Calculated properties

Task: estimate the PBE+D3 result for Cd2H3F (space group Pn-3m, No. 224) (remark: doubtful: it includes the strain energy of another functional's geometry).
Answer: energy of mixing from CdF2 and CdH2 in the Fm-3m structure -6.210 meV/atom